DFT results

* cubic rubidium magnesium trifluoride: r²SCAN fixed-lattice el-ph contribution to dE_g/dT at 300 K -1.39 meV/K, fixed-lattice el-ph contribution to ΔE_g(ZPR) -725 meV, electron-phonon renormalization of the band gap at 300 K (fixed lattice) -948 meV
* CuAu-ordered GaAs0.5P0.5: r²SCAN temperature derivative of the energy gap at 300 K -0.31 meV/K, ΔE_g(ZPR) -43 meV, band gap renormalization at 300 K -99 meV, change in band gap from 0 to 300 K -56 meV, mean ε_∞ 10.30
* Mg3V2O8 (magnesium orthovanadate) (No. 64): r²SCAN slope of E_g(T) at 300 K from lattice expansion alone -0.07 meV/K, lattice expansion contribution to the zero-point renormalization of the band gap -22 meV, ΔE_g(300 K) from thermal expansion (incl. zero-point) -34 meV
* ZnAlPS (R3m): r²SCAN slope of E_g(T) at 300 K from lattice expansion alone 0.03 meV/K, lattice expansion contribution to the zero-point renormalization of the band gap 11 meV, ΔE_g(300 K) from thermal expansion (incl. zero-point) 16 meV
* InGaAs2 (I-42d): r²SCAN slope of E_g(T) at 300 K from lattice expansion alone -0.11 meV/K, lattice expansion contribution to the zero-point renormalization of the band gap -24 meV, ΔE_g(300 K) from thermal expansion (incl. zero-point) -41 meV
* ordered InAs0.25P0.75 (No. 38): r²SCAN fixed-lattice el-ph contribution to dE_g/dT at 300 K -0.25 meV/K, fixed-lattice el-ph contribution to ΔE_g(ZPR) -38 meV, electron-phonon renormalization of the band gap at 300 K (fixed lattice) -93 meV
* P1 Rh1 Se1 (No. 198): r²SCAN fixed-lattice el-ph contribution to dE_g/dT at 300 K -0.31 meV/K, fixed-lattice el-ph contribution to ΔE_g(ZPR) -70 meV, electron-phonon renormalization of the band gap at 300 K (fixed lattice) -125 meV
* Cu1 Ga1 Se4 Si1 (No. 82): r²SCAN slope of E_g(T) at 300 K from lattice expansion alone -0.12 meV/K, lattice expansion contribution to the zero-point renormalization of the band gap -19 meV, ΔE_g(300 K) from thermal expansion (incl. zero-point) -41 meV
* 2H-molybdenum(IV) selenide: r²SCAN fixed-lattice el-ph contribution to dE_g/dT at 300 K -0.21 meV/K, fixed-lattice el-ph contribution to ΔE_g(ZPR) -35 meV, electron-phonon renormalization of the band gap at 300 K (fixed lattice) -76 meV
* A-type dysprosium(III) oxide: r²SCAN (remark: 4f levels left out) fixed-lattice el-ph contribution to dE_g/dT at 300 K -0.55 meV/K, fixed-lattice el-ph contribution to ΔE_g(ZPR) -409 meV, electron-phonon renormalization of the band gap at 300 K (fixed lattice) -487 meV
* Al7 B1 N8 (No. 8): r²SCAN temperature derivative of the energy gap at 300 K -0.48 meV/K, ΔE_g(ZPR) -477 meV, band gap renormalization at 300 K -539 meV, change in band gap from 0 to 300 K -62 meV, mean ε_∞ 4.30
* In1 Na3 O8 P2 (No. 12): r²SCAN temperature derivative of the energy gap at 300 K -1.45 meV/K, ΔE_g(ZPR) -686 meV, band gap renormalization at 300 K -951 meV, change in band gap from 0 to 300 K -265 meV, mean ε_∞ 2.60
* Cu1 Ga1 Mg2 Se4 (No. 121): r²SCAN fixed-lattice el-ph contribution to dE_g/dT at 300 K -0.41 meV/K, fixed-lattice el-ph contribution to ΔE_g(ZPR) -77 meV, electron-phonon renormalization of the band gap at 300 K (fixed lattice) -161 meV
* B1 Ga7 N8 (No. 8): r²SCAN fixed-lattice el-ph contribution to dE_g/dT at 300 K -0.30 meV/K, fixed-lattice el-ph contribution to ΔE_g(ZPR) -223 meV, electron-phonon renormalization of the band gap at 300 K (fixed lattice) -269 meV
* calcite-type ScBO3 (R-3c): r²SCAN slope of E_g(T) at 300 K from lattice expansion alone -0.09 meV/K, lattice expansion contribution to the zero-point renormalization of the band gap -43 meV, ΔE_g(300 K) from thermal expansion (incl. zero-point) -56 meV
* ordered Hf0.5Zr0.5O2 (No. 2): r²SCAN fixed-lattice el-ph contribution to dE_g/dT at 300 K -0.47 meV/K, fixed-lattice el-ph contribution to ΔE_g(ZPR) -483 meV, electron-phonon renormalization of the band gap at 300 K (fixed lattice) -552 meV
* NaCl-type barium monoxide: r²SCAN slope of E_g(T) at 300 K from lattice expansion alone 0.17 meV/K, lattice expansion contribution to the zero-point renormalization of the band gap 18 meV, ΔE_g(300 K) from thermal expansion (incl. zero-point) 59 meV
* Be1 O4 Zn3 (No. 31): r²SCAN slope of E_g(T) at 300 K from lattice expansion alone -0.04 meV/K, lattice expansion contribution to the zero-point renormalization of the band gap -25 meV, ΔE_g(300 K) from thermal expansion (incl. zero-point) -30 meV
* Al1 Rb6 Sb3 (No. 11): r²SCAN (remark: The slope is steeper than 3 meV/K, far beyond any that we have tested, so it's doubtful; By 300 K the gap moves by over half of itself, which is too much for a theory of second order) slope of E_g(T) at 300 K from lattice expansion alone -0.22 meV/K, lattice expansion contribution to the zero-point renormalization of the band gap -12 meV, ΔE_g(300 K) from thermal expansion (incl. zero-point) -74 meV
* Cd3ZnTe4 (P-43m): r²SCAN slope of E_g(T) at 300 K from lattice expansion alone -0.08 meV/K, lattice expansion contribution to the zero-point renormalization of the band gap -12 meV, ΔE_g(300 K) from thermal expansion (incl. zero-point) -26 meV
* Cd1 Cu2 Ge1 S1 Se3 (No. 8): r²SCAN temperature derivative of the energy gap at 300 K -0.12 meV/K, ΔE_g(ZPR) -41 meV, band gap renormalization at 300 K -57 meV, change in band gap from 0 to 300 K -16 meV, mean ε_∞ 10.80
* delafossite YCuO2 (No. 166): r²SCAN fixed-lattice el-ph contribution to dE_g/dT at 300 K -0.60 meV/K, fixed-lattice el-ph contribution to ΔE_g(ZPR) -295 meV, electron-phonon renormalization of the band gap at 300 K (fixed lattice) -414 meV
* stannite-type Cu2ZnSiTe4: r²SCAN temperature derivative of the energy gap at 300 K -0.19 meV/K, ΔE_g(ZPR) -30 meV, band gap renormalization at 300 K -70 meV, change in band gap from 0 to 300 K -40 meV, mean ε_∞ 11.10
* wurtz-stannite Cu2MgSiSe4: r²SCAN temperature derivative of the energy gap at 300 K -0.33 meV/K, ΔE_g(ZPR) -83 meV, band gap renormalization at 300 K -142 meV, change in band gap from 0 to 300 K -59 meV, mean ε_∞ 7.00
* Cd2SiAs4 (Pnma): r²SCAN fixed-lattice el-ph contribution to dE_g/dT at 300 K -0.29 meV/K, fixed-lattice el-ph contribution to ΔE_g(ZPR) -39 meV, electron-phonon renormalization of the band gap at 300 K (fixed lattice) -105 meV
* Li2HfF6 (P-31m): r²SCAN fixed-lattice el-ph contribution to dE_g/dT at 300 K -2.12 meV/K, fixed-lattice el-ph contribution to ΔE_g(ZPR) -1398 meV, electron-phonon renormalization of the band gap at 300 K (fixed lattice) -1717 meV
* scheelite-type calcium tungsten oxide: r²SCAN temperature derivative of the energy gap at 300 K -1.01 meV/K, ΔE_g(ZPR) -686 meV, band gap renormalization at 300 K -844 meV, change in band gap from 0 to 300 K -158 meV, mean ε_∞ 3.60 [measured: electronic permittivity = 3.4 (in the basal plane)]
* S3 Sr2 Zn1 (No. 62): r²SCAN temperature derivative of the energy gap at 300 K -0.46 meV/K, ΔE_g(ZPR) -153 meV, band gap renormalization at 300 K -232 meV, change in band gap from 0 to 300 K -79 meV, mean ε_∞ 4.90
* ordered In0.75Al0.25P (No. 215): r²SCAN slope of E_g(T) at 300 K from lattice expansion alone -0.07 meV/K, lattice expansion contribution to the zero-point renormalization of the band gap -29 meV, ΔE_g(300 K) from thermal expansion (incl. zero-point) -36 meV
* ordered ZnSe0.75S0.25 (No. 215): r²SCAN temperature derivative of the energy gap at 300 K -0.43 meV/K, ΔE_g(ZPR) -90 meV, band gap renormalization at 300 K -176 meV, change in band gap from 0 to 300 K -86 meV, mean ε_∞ 6.20
* ordered Ga0.25Al1.75O3 (No. 148): r²SCAN temperature derivative of the energy gap at 300 K -0.81 meV/K, ΔE_g(ZPR) -832 meV, band gap renormalization at 300 K -935 meV, change in band gap from 0 to 300 K -103 meV, mean ε_∞ 3.20
* half-Heusler TiCoSb (F-43m): r²SCAN fixed-lattice el-ph contribution to dE_g/dT at 300 K -0.31 meV/K, fixed-lattice el-ph contribution to ΔE_g(ZPR) -72 meV, electron-phonon renormalization of the band gap at 300 K (fixed lattice) -129 meV